1. atomic N adsorbed on fluorinated rutile GeO₂(110) with 5.6 terminal and 5.6 bridging F per nm², surface coverage 0.93 /nm²: r2SCAN+rVV10 (remark: at best metastable, as a reacted form is lower in r2SCAN+rVV10) shortest adsorbate-surface N(ads)···F(surf) contact (non-bonded) 3.06 Å